First-principles data

When an In atom (bonded to 5 O; 3.42 Å from the defect) at interstitial H (charge -1; as H on metal; nearest metals Zn at 1.7 Å, Ga at 1.8 Å, Zn at 2.7 Å, Ga at 2.9 Å and Zn at 3.0 Å) in amorphous InGaZnO4 is calculated with HSE06 on r²SCAN geometries (remark: such values missed their lab check, which had only other elements; a learned potential made the glass; usually not the lowest form at this charge), the ¹¹⁵In quadrupolar coupling constant C_Q is -168 MHz.